Calculated properties

magnesium-doped Hf₀.₅Zr₀.₅O₂ in the polar Pca2_1 phase, Mg on 3.12% of cation sites with compensating V_O on 1.56% of O sites, (001) epitaxial film, biaxial strain of +2%, alloy modelled by one Zr₁₆Hf₁₅MgO₆₃ SQS, spatially uniform switching via a tetragonal structure
functional: HSE06 on r2SCAN+rVV10 geometries
remark: the tetragonal structure is no minimum here, so the path may pass by others
theoretical E_g (at the transition state): 5.54 eV

reactant complex of the gas-phase abstraction Al(N(CH3)2)3 + OH → Al(CH3NCH2)(N(CH3)2)2 + H2O, spin multiplicity 2
functional: PBE0-D3(BJ)//ωB97X-D3(BJ)
remark: not checked against measurements
enthalpy change from the free reactants at 298 K: -295.0 kJ/mol

Al₇BN₈ (Cm), point defect Be(B), alloy with ordered site occupancies
functional: DFT-r2SCAN
number of unpaired spins in charge state 0: 1
number of unpaired spins in charge state -1: 0.0

perovskite KNbO3, (001) film at -1% biaxial strain, space group Cm, pseudocubic axes a ≤ b
functional: DFT-PBEsol
remark: the same calculation in PBEsol on the r2SCAN+rVV10 structure missed its lab check; functionals give different space groups
electronic dielectric constant along a: 5.88
bb component of the electronic dielectric tensor: 5.88
high-frequency relative permittivity parallel to the c axis: 5.07

Ge-doped zinc-blende Al₀.₆₇Sc₀.₃₃N (6.25% of cation sites) with 2.08% compensating cation vacancies, zero stress, one Al₂₈Sc₁₆Ge₃N₄₈ special quasirandom structure (SQS)
functional: HSE06 on r2SCAN+rVV10 geometries
remark: this method missed its lab check
theoretical E_g (counting any defect levels): 2.95 eV

diamond-cubic Ge, point defect Snᵢ, in the most stable geometry along its diffusion pathway
functional: DFT-PBEsol
remark: a rival form or path lies close; the same calculation in r2SCAN missed its lab check
defect relaxation volume in charge state +2 at E_F = E_VBM: 34.7 Å^3
V_rel (q = +2, E_F = CBM): 48.8 Å^3

intermediate of the gas-phase ligand exchange Rh(MeCp)(chd) + AlH3 → RhH(chd) + AlH2(MeCp), singlet, with both the old and the new bonds; chd: 1,3-cyclohexadiene
functional: ωB97X-D3(BJ)
Rh-C bond length (bond that breaks during the reaction): 2.51 Å
bond order (Mayer) of the Rh–C bond broken on going from reactants to products: 0.50
Al-H bond length (bond that breaks during the reaction): 1.79 Å
bond order (Mayer) of the Al–H bond broken on going from reactants to products: 0.51
Rh–H distance (bond formed in the reaction): 1.72 Å
MBO of the Rh–H bond that forms in the reaction: 0.43

amorphous AlOF, reaction Al(CO)* + 3 F* → Al vacancy + AlF3(CO)(g) at a top Al atom (originally bonded to 4 F and 2 O), in a rebuilt form of the surface, 1.39 nm² cell
functional: rev-vdW-DF2//r2SCAN+rVV10
remark: not checked against measurements; a state may be metastable; one site of one small amorphous model
desorption energy of the volatile etch product: 4.01 eV

initially bare Cu(111), after adsorbing 4.6 O per nm², reaction H2O(g) → O(surface) + H2(g), 0.66 nm² cell
functional: RPBE//r2SCAN+rVV10
remark: r2SCAN+rVV10 missed its lab check
integral reaction energy at this coverage, averaged from zero coverage: 1.18 eV

gas-phase DEA reaction ReOCl₃ + e⁻ → ReCl₃ + O⁻
functional: ωB97M-V//ωB97X-D3(BJ)
remark: not checked against measurements
reaction threshold energy from thermochemistry at 0 K: 4.67 eV

TiSi (Pnma), migration of a lattice Si atom into a neighboring V_Si site, d = 2.39 Å, Δ(x, y, z) = (-0.09, 0.5, 0.29) in fractional coordinates
functional: RPBE
remark: not checked against measurements
migration barrier: 0.67 eV

I transfer from adsorbed SiCl₂I₂ to the Si/Ti-terminated C54-TiSi₂(131) surface (unit cell with a < b < c) to give SiCl₂I* and I*
functional: harmonic transition-state theory on RPBE//rev-vdW-DF2
remark: it probably has a faster way to split
log10 of the reverse rate constant in s⁻¹ at 300 °C, per site at unit coverages: -0.8
log10 of the reactive sticking probability at 300 °C: 0.0

(2×2)-O/Ru(0001) (0.25 ML, hcp hollow), F atom (bonded to Mo; one of 3 alike) of intact adsorbed MoF6, coverage 0.99 × 10¹⁴ cm⁻²
functional: r2SCAN on r2SCAN+rVV10 geometries
remark: partly dissociated, with a bond stretched by over 18%
ground-state Bader charge of F: -0.55 e
atoms-in-molecules (AIM) charge on F with the core vacancy present and its charge counted: 0.03 e
core-hole-induced increase in the adsorbate's Bader electron count (overestimates CT): 0.81
initial-state ΔBE(F 1s) range across like atoms (max − min): 0.38 eV

defect complex of an O vacancy and 2 N substituted for 2 adjoining O in the vicinity of the a-SiO₂–a-InGaZnO₄ interface (structural model 2), distance from interface 2 into the amorphous InGaZnO₄: 1.3 Å
functional: DFT-HSE06
remark: one site in one model; a metastable level; the glass itself may hold the carrier; a nearby site is lower; a lower state of another sort isn't counted; the defect moves or rebonds away from this site; includes a wider rearrangement of the stack; an unsure charge correction; this method missed its lab check
(+3/+2) charge transition level above the VBM of amorphous InGaZnO₄: 1.89 eV

CH₃C on Mo(111), simulation cell of 1.2 nm² in the surface plane
functional: optB88-vdW//rev-vdW-DF2
remark: at best metastable in rev-vdW-DF2
average formation energy per adsorbate at a coverage of 10.0 nm⁻², relative to gas-phase CH₄ and H₂: 1.70 eV
average formation energy per adsorbate at a coverage of 10.8 nm⁻², relative to gas-phase CH₄ and H₂: 1.87 eV

gas-phase protolysis Mo(CH2CHCH2)Cp(CO)2 + HCl → Mo(CH2CHCH2)Cl(CO)2 + CpH
functional: PBE0-D3(BJ)//ωB97X-D3(BJ)
remark: the same calculation in ωB97M-V missed its lab check on activation energies
H(TS) − H(separated reactants) at 298 K on the singlet (S = 0) surface: 115.7 kJ/mol

amorphous HfO₂ layer between (001)-oriented TaN electrodes, Ta atom (bonded to 6 N at 2.21 to 2.29 Å and 1 Ta at 2.75 Å; 2.2 Å into the electrode from the electrode's outer plane) in a stack
functional: DFT-r2SCAN
remark: one small model of the interface
ground-state Bader charge of Ta: 1.69 e

gas-phase dissociation SbH2(OEt) → SbH2 + OEt
functional: CCSD(T)//ωB97X-D3(BJ)
remark: not checked against measurements; a structure keeps a stray imaginary mode
bond dissociation energy D_0: 2.80 eV

Cl-passivated Si(001)-(2×1) with one C atom immediately below the reaction site, reaction SiCl2(g) + Cl* → SiCl3* (insertion in a surface bond) at a surface Si atom, 2.36 nm² slab cell
functional: ωB97M-V//r2SCAN+rVV10 with a CCSD(T) cluster correction
remark: not checked against measurements
energy barrier measured from the adsorbed state: 0.48 eV
ΔE_TS with reactants at infinite separation as reference: 0.17 eV
activation energy for the back reaction: 1.47 eV
E_a,overall (largest energy increase from any state to a later one): 0.48 eV

gas-phase reaction Al(N(CH3)2)I2 → AlI2 + N(CH3)2
functional: optB88-vdW//PBE0-D3(BJ)
remark: not checked against measurements
heat of reaction, ΔH, at 298 K: 345.4 kJ/mol

substitutional N on the O site in amorphous In-Zn-O (In:Zn = 1:1), O position, pre-defect bond distances (Å): 1.96 (Zn), 2.09 (In), 2.14 (In), 2.22 (Zn)
functional: HISS
remark: a learned potential made the glass; not checked against measurements, and a related check on crystals missed; a single hole may be bound too weakly; one site in one model; includes a lasting rearrangement of the glass
(+/0) level's depth below the conduction band minimum: 0.91 eV
(+/0) level relative to the valence band maximum: 2.05 eV

third transition state in the aqueous cleavage of the Si-O bond of Si(OH)-O at a corner of the prism Si6O9, on the edge between its two triangles, whose other corners bear H (a cluster model of SiO2) by HF2⁻, 3 further explicit waters, etchant at 1 mol/L, associative path; at this point: Si-O breaks and H transfer
functional: ωB97M-V/SMD//B3LYP-D4
Wiberg index of the scissile Si–O bond to the leaving group: 0.36
intrinsic atomic orbital partial charge on the central silicon atom: 1.88 e
IAO-derived partial atomic charge on the O being displaced: -0.91 e

adsorbed HI on the Si-terminated (011) facet of PtSi (axes chosen so that b < a < c)
functional: detailed balance with unit sticking on rev-vdW-DF2
remark: this method missed its lab check on binding energies; some starts fell apart, so it may be short-lived
log10 of the rate constant for desorption in s⁻¹ at 200 °C: 11.7
log10 of the rate constant for desorption in s⁻¹ at 300 °C: 12.1
log10 of the rate constant for desorption in s⁻¹ at 400 °C: 12.4

nitrogen substituted on the oxygen site at the 180° domain wall on (100) in ferroelectric Pca2_1 ZrO₂, with the tetragonal pattern reversed and the polar layers in register, charge -1, defect at (0.25, 0.25, 0.25) of the non-polar parent's cell, 4-fold O site, one defect per 51 Å² of wall, wall moving with oxygen crossing the cation plane
functional: r2SCAN on r2SCAN+rVV10 geometries
remark: not checked against measurements; uncorrected for its images' field, which can attract the wall
domain-wall step barrier through the defect, easier direction: 0.034 eV
activation energy for the domain wall to step through the defect (harder direction): 0.172 eV
largest overall uphill energy for the domain wall to get past the defect, easier of the two directions: 0.237 eV
ΔE_barrier for the DW to pass the defect, overall, harder direction: 0.240 eV

monoclinic HfO₂ (P2₁/c), point defect C(O), O site with Hf coordination number 3 and average bond distance 2.08 Å, supercell moment 1 μB for charge +5, 0 μB for charge +4
functional: DD-r2SCAN
remark: it has rearranged away from the named sites; one charge is never the lowest (negative U); the host also self-traps holes; such values missed their lab check
vertical optical transition energy for hole ionization at q = +5: 4.96 eV

amorphous InGaZnO_x (In/Ga/Zn molar ratio 1/1/4), Zn atom (bonded to 4 O at 1.94 to 2.00 Å), melt-quench model no. 1, without defects
functional: LAK on r2SCAN geometries
remark: such values missed their lab check; a learned potential made the glass
QCC C_Q for Zn-67: 10.8 MHz

(Y, Al) co-substituted perovskite SrTiO₃ (2 Y on Sr sites and 2 Al on Ti sites per 8 formula units), one SQS supercell relaxed to zero stress, P1 symmetry, pseudocubic a ≤ b ≤ c
functional: PBEsol on r2SCAN+rVV10 geometries
remark: not checked against measurements
site-averaged aa component of the Ti Born effective charge tensor: 6.42 e
mean titanium dynamical effective charge along the b axis: 6.58 e
average Born effective charge of Ti along the c axis: 6.28 e
site-averaged aa component of the Al Born effective charge tensor: 3.88 e
mean aluminum dynamical effective charge along the b axis: 3.00 e
average Born effective charge of Al along the c axis: 3.88 e

Hf₂PdH₂ (I4/mmm), r2SCAN-optimized geometry
functional: LAK + Boltzmann transport with a constant relaxation time
remark: the same calculation in r2SCAN missed its lab check on Hall coefficients for a constant mean free path; a component's sign depends on the scattering that is assumed
low-field Hall coefficient R_0 for H ∥ a at T = 295 K: -0.855 ×10⁻¹⁰ m³/C
ordinary weak-field Hall coefficient at 295 K with the field along the c axis (negative for electron-like carriers): 0.583 ×10⁻¹⁰ m³/C
directionally averaged low-field Hall coefficient R_0 at T = 295 K: -0.376 ×10⁻¹⁰ m³/C

amorphous Ga2O3, O atom (bonded to 3 Ga at 1.87 to 1.98 Å), defect-free, quenched sample 4
functional: r2SCAN with semicore states
remark: such values missed their lab check; a learned potential made the glass
¹⁷O NMR quadrupolar coupling parameter C_Q: 4.95 MHz

beta-Si3N4 (P63/m), P on N's site, on the N site with 3 Si neighbours at a mean 1.74 Å, net spin 1 μB at charge -1 and 0 μB at charge -2, in a metastable form at charge -2
functional: HISS
remark: one charge is never the lowest (negative U); such barriers missed their lab check, and real ones can be far lower
classical activation energy for electron capture at charge -1, from the CC diagram: 0.14 eV
Marcus activation energy for electron capture by the defect in charge state -1: 0.14 eV
hole capture barrier from Marcus theory (initial charge state -2): 2.39 eV

Si(100) (2×1) reconstructed surface with every dimer atom capped by one H, reaction Si-H* + MoO2Cl2 → Si-Cl* + MoHO2Cl at a full inhibitor layer of butylphosphonic acid (bound by BuPO3H2 + H* → PC4H10O3* + H2; 5.1 per nm²), lateral cell area: 1.18 nm²
functional: HSE06-D3(BJ)//r2SCAN+rVV10
remark: not checked against measurements; a higher saddle may lie on the way; from a constrained structure, not a true saddle; the true top may be higher
ΔE‡ relative to the separated reactants: 1.75 eV
reaction barrier from the adsorbed state: 2.14 eV
transition-state destabilization by the inhibitor (positive if raised), inhibited minus uninhibited surface at their respective best sites: 1.44 eV

wurtzite-type GaN with zinc substituted on 16.7% and zirconium on 16.7% of the cation sites, (0001) film, +2% epitaxial strain, one Ga₃₂Zn₈Zr₈N₄₈ SQS supercell, single-domain state
functional: r2SCAN+rVV10
remark: not checked against measurements
piezoelectric tensor component e33: 2.26 C/m2
piezoelectric tensor component e31: -0.34 C/m2
piezoelectric tensor component e15: -0.18 C/m2
e31,f piezoelectric coefficient of a substrate-clamped film: -1.37 C/m2